First-principles data

r²SCAN gives a Ti atom (bonded to 5 N at 2.04 to 2.13 Å and 1 O at 2.20 Å; bonded to the added O; 2.2 Å into the electrode from the electrode's outer plane) at interstitial O (2.3 Å into the electrode from the electrode's outer plane) in a stack of TiN(001)/a-HfO2/TiN(001) (+5.2 O/nm²) (remark: one small model of the interface; the stack has a lower, rebuilt form; includes a wider rearrangement of the stack) a Bader charge of Ti (ground state) of 1.93 e.
ωB97M-V/C-PCM//B3LYP-D4 gives the aqueous cleavage of the Si-Si bond of Si(SiH3)(CH3)(OH)-SiH3 (a cluster model of silicon with carbon) by HF2⁻ (associative pathway, 3 additional explicit waters, etchant concentration 1 mol/L) (remark: this method missed its lab check) a Gibbs energy of the product complex relative to the separated reactants (25 °C) of -91.6 kJ/mol.